Benchmark for NiSeO3 (Pnma)

Néel temperature. Calculations give 59 K with r2SCAN+U. Measurements give 98 K (orthorhombic perovskite).